DFT results

Crystal	Space group	System	Functional	Remark	Isotropic ³¹P hyperfine coupling a [MHz]	Axial ³¹P hyperfine coupling b (A∥ = a + 2b) [MHz]
zinc-blende InP	F-43m	P on In's site next to a vacancy of In, charge 0, spin 1/2, about Cs symmetry, nucleus: P with 4 In at 2.56 to 2.58 Å, 4.07 Å from the atom with the most spin, mean of 2 alike	PBEsol on HSE06 geometries	a lower, rearranged state exists; the isotropic part lacks core polarization; in a test radical the isotropic part was over 25% off the all-electron value	30.3	16.7